Computed values

Compound & Case & Theory & Remark & Maxwellian electron-impact ionization rate coefficient at T$_e$ = 2 eV [m³/s] & Maxwellian electron-impact ionization rate coefficient at T$_e$ = 3 eV [m³/s] & Maxwellian electron-impact ionization rate coefficient at T$_e$ = 5 eV [m³/s] & Maxwellian electron-impact ionization rate coefficient at T$_e$ = 10 eV [m³/s] \\
\hline
gaseous TaHCl2 & name: dichlorohydridotantalum & binary-encounter-Bethe (BEB) theory on Hartree-Fock orbitals with an ωB97M-V threshold & not checked against measurements; Hartree-Fock's electronic state may differ from DFT's & 3.5e-16 & 2.6e-15 & 1.7e-14 & 8.3e-14 \\
gaseous Ti(C5Me5)(OMe) & name: methoxo(pentamethylcyclopentadienyl)titanium & binary-encounter-Bethe (BEB) theory on Hartree-Fock orbitals with an ωB97M-V threshold & not checked against measurements; Hartree-Fock's electronic state may differ from DFT's & 1.8e-15 & 9.3e-15 & 4.8e-14 & 2.2e-13 \\
gaseous Ti(MeCp)I3 & name: triiodo(methylcyclopentadienyl)titanium & binary-encounter-Bethe (BEB) theory on Hartree-Fock orbitals with an ωB97M-V threshold & not checked against measurements; Hartree-Fock's electronic state may differ from DFT's & 1.7e-15 & 1.1e-14 & 6e-14 & 2.6e-13 \\
gaseous MoO(OH)2 & name: dihydroxooxomolybdenum & binary-encounter-Bethe (BEB) theory on Hartree-Fock orbitals with an ωB97M-V threshold & not checked against measurements; Hartree-Fock's electronic state may differ from DFT's; a ground state's spin is unsure & 1.6e-16 & 1.3e-15 & 9.1e-15 & 5.2e-14 \\
gaseous GeEtCl3 & name: trichloro(ethyl)germane & binary-encounter-Bethe (BEB) theory on Hartree-Fock orbitals with an ωB97M-V threshold & not checked against measurements & 2.1e-16 & 2.3e-15 & 1.9e-14 & 1.1e-13 \\
gaseous Ru(PF3)4 & name: tetrakis(trifluorophosphine)ruthenium & binary-encounter-Bethe (BEB) theory on Hartree-Fock orbitals with an ωB97M-V threshold & not checked against measurements; Hartree-Fock's electronic state may differ from DFT's & 3.5e-16 & 2.5e-15 & 1.7e-14 & 1.1e-13 \\
gaseous Nb(O)H & name: hydridooxoniobium & binary-encounter-Bethe (BEB) theory on Hartree-Fock orbitals with an ωB97M-V threshold & not checked against measurements; Hartree-Fock's electronic state may differ from DFT's & 4.6e-16 & 2.7e-15 & 1.4e-14 & 5.8e-14 \\
gaseous Ru(allyl)Cl(CO) & name: (allyl)(carbonyl)chlororuthenium & binary-encounter-Bethe (BEB) theory on Hartree-Fock orbitals with an ωB97M-V threshold & not checked against measurements; Hartree-Fock's electronic state may differ from DFT's & 4.9e-16 & 3.7e-15 & 2.3e-14 & 1.2e-13 \\